First-principles data

- wurtzite CdS (P63mc), (10-10) surface, 7.3 Å film: PET-OMat-S (machine-learned potential) γ_surf 0.30 J/m2
- TiHfCN (R3m), neutral Hf-on-Ti antisite (Hf_Ti), 28-atom supercell, elemental reference states: DFT-PBE E_f -0.11 eV
- PdNiGe (P4/nmm): DFT-r2SCAN computed bandgap 0.00 eV
- SrAg2 (Imma), (110) surface, 10.1 Å thick: MACE-MPA-0 (machine-learned potential) γ_surf 0.64 J/m2
- NbMoAs2 (P-6m2): SevenNet-l3i5 (machine-learned potential) enthalpy of formation -0.17 eV per atom
- Ni2In3 (P-3m1), (10-10) surface, 11.3 Å film: DFT-PBE average DOS within approximately ±0.2 eV of the Fermi level 0.495 states/eV per atom
- ZrAl3-type Pd3Tl: r²SCAN+D3(BJ)-ATM (remark: doubtful) average DOS within approximately ±0.4 eV of the Fermi level 0.377 states/eV per atom
- PbSbAsO6 (P-31c): DFT-PBEsol density 6.739 g/cm3, mean NN distance 1.957 Å, a 5.130 Å, cell parameter along the c axis 10.81 Å, average nearest-neighbor distance around As (CN = 6) 1.868 Å, average nearest-neighbor distance around Sb (CN = 6) 1.995 Å